DFT results

DD-PBE0 on HSE06 geometries predicts that the O_N–F_i pair in wurtzite gallium nitride (space group P6_3mc, #186) (charge +1, spin 1/2, about C1 symmetry, nucleus: Ga with 4 N at 1.94 to 1.95 Å, 1.95 Å from the atom with the most spin) (remark: this charge is never the stable one) has a C_Q(⁶⁹Ga) of 15.9 MHz and a Voronoi spin population of the atom of -0.007 electrons.